With an estimate of Eu²⁺'s light (r2SCAN+U ΔSCF and a learned potential's force constants), we obtain for NO3PSr2 (C2/m) a predicted Stokes shift ΔS for Eu²⁺ of 0.20 eV and a predicted full width at half maximum of Eu²⁺ emission at 300 K of 185 meV.
With an estimate of Eu²⁺'s light (r2SCAN+U ΔSCF and a learned potential's force constants), we obtain for hexagonal barium bromide (P-62m) a predicted Stokes shift ΔS for Eu²⁺ of 0.25 eV and a predicted full width at half maximum of Eu²⁺ emission at 300 K of 192 meV.
Calculations on the lithium strontium bromide LiSrBr3 (Pnma) with an estimate of Eu²⁺'s light (r2SCAN+U ΔSCF and a learned potential's force constants) yield a predicted Stokes shift ΔS for Eu²⁺ of 0.15 eV and a predicted full width at half maximum of Eu²⁺ emission at 300 K of 148 meV.
Calculations on SrAl2S4 (P4/nbm) with an estimate of Eu²⁺'s light (r2SCAN+U ΔSCF and a learned potential's force constants) yield a predicted Stokes shift ΔS for Eu²⁺ of 0.12 eV and a predicted full width at half maximum of Eu²⁺ emission at 300 K of 139 meV.